{"formula": "W-substituted Al3Ti(110) (Al-terminated, one Al → W, site depth 1.1 Å)", "xc": "rev-vdW-DF2", "remark": "this method missed its lab check on pure metals", "substitution energy (W taken from solid W, Al returned to solid Al) [eV]": 0.95, "segregation energy (from the like site 4.0 Å deep, negative if this site is favored) [eV]": -0.16}
{"formula": "W-doped Mo(111) (one substitutional W in the topmost layer)", "xc": "r2SCAN+rVV10 on rescaled rev-vdW-DF2 geometries", "remark": "the same calculation in rev-vdW-DF2 missed its lab check on pure metals", "substitution energy (W taken from solid W, Mo returned to solid Mo) [eV]": 0.48, "segregation energy (from the like site 5.2 Å deep, negative if this site is favored) [eV]": 0.45}